1. TiNb2Mo2N5 (space group P3m1): LDA DOS within ~0.2 eV of EF 0.406 states/eV per atom